First-principles data

DFT-PBEsol predicts that ordered In0.5Ga0.5N in P-4m2, tetragonal has an alloy formation enthalpy from the F-43m parent compounds InN and GaN of 46.99 meV atom⁻¹.
GFN1-xTB (tight binding) predicts that luzonite-type In0.25Ga0.75N has an alloy formation enthalpy from the F-43m parent compounds InN and GaN of -50.89 meV atom⁻¹.